Simulation summary

Zr5NbN6 in P-3m1, spin-restricted by r2SCAN meta-GGA -> volume 12 Å³/atom
MgSi4(CN2)3N4 in P2 by PBE0 -> formation energy -0.7 eV/atom
BeAl2Se4 in I-4, temperature: 300 by r2SCAN+rVV10 -> lattice thermal conductivity along c at 300 K by the Boltzmann equation in r2SCAN 17.03 W/(m K)
Mo2O3N in P21 by r2SCAN, from the optical spectrum -> plasma energy of the free electrons 3.03 eV
bismuth disulfide (BiS2) in C2/m by Boltzmann equation in r2SCAN+rVV10 -> share of the lattice thermal conductivity that is tunnelling between modes at 300 K by the Boltzmann equation in r2SCAN 12.00 %, ratio of the best direction's lattice thermal conductivity to the worst's at 300 K by the Boltzmann equation in r2SCAN 3.52, lattice thermal conductivity in its worst direction at 300 K by the Boltzmann equation in r2SCAN 0.70 W/(m K), mean width of the phonons, as a share of their frequency, at 300 K by the Boltzmann equation in r2SCAN 4.20 %, mean lattice thermal conductivity at 300 K by the Boltzmann equation in r2SCAN 1.60 W/(m K)
CaNiCo2O6 in R-3, (10-14)-oriented surface, spin-restricted by r2SCAN+rVV10 -> surface energy 1.9 J/m2
iron oxyfluoride (FeOF) in P-6m2 by r2SCAN+U -> density 4.08 g/cm³, energy above competing phases 95 meV/atom [lab value: FeOF (rutile, P42/mnm): density 4.56 g/cm³ (X-ray density, X-ray cell)]
Zr4NbN5 in I4/m by anisotropic Eliashberg theory in r2SCAN -> superconducting temperature by anisotropic Eliashberg theory in r2SCAN 15.0 K
NdSmO3 in R-3 by HSE06+D3 (remark: 4f levels left out) -> computed band gap 5.3 eV
Ag3Zn5Al3 in P3m1 by r2SCAN meta-GGA -> shear modulus 40 GPa, Young's modulus 106 GPa
ReAlSi in I4mm by r2SCAN+rVV10 -> shear modulus 186 GPa, Young's modulus 439 GPa
BeZr6Cl12 in R-3 by r2SCAN meta-GGA -> shear modulus 19 GPa, Young's modulus 45 GPa